Task: estimate the MACE-MPA-0 (machine-learned potential) result for CaMnSbBr [Pmm2] (remark: not the ground state; without LO-TO splitting).
Answer: ω_max(Γ) 227 cm⁻¹

Q: What does PBE give for ordered BaTe₀.₂₅Se₀.₇₅ [Pm3̄m] (remark: without LO-TO splitting)?
A: The ω_max(Γ) is 126 cm⁻¹.

Task: estimate the PBE result for ordered Ge₀.₅Si₀.₅O₂ [I4̄] (biaxially strained by +2.25% in the (001) plane) (remark: without LO-TO splitting).
Answer: ω_max(Γ) 988 cm⁻¹

Task: estimate the PBE+D3(BJ) result for In₃TeSeS [Cm] (remark: without LO-TO splitting).
Answer: ω_max(Γ) 281 cm⁻¹

Q: What does PBE give for InAlO₃ [I4/mcm] (remark: without LO-TO splitting)?
A: The ω_max(Γ) is 859 cm⁻¹.

Task: estimate the SevenNet-0 (machine-learned potential) result for Ge2ZrNbO6 [P4/mmm] (remark: without LO-TO splitting).
Answer: ω_max(Γ) 762 cm⁻¹

Q: What does SevenNet-0 (machine-learned potential) give for CaMgFeH6 [F-43m] (+1.5% biaxial strain in the (110) plane, other dimensions held) (remark: without LO-TO splitting)?
A: The ω_max(Γ) is 2014 cm⁻¹.

Task: estimate the PET-OMAD-S (machine-learned potential) result for InGaAlP₃ [Imm2] (remark: without LO-TO splitting).
Answer: ω_max(Γ) 422 cm⁻¹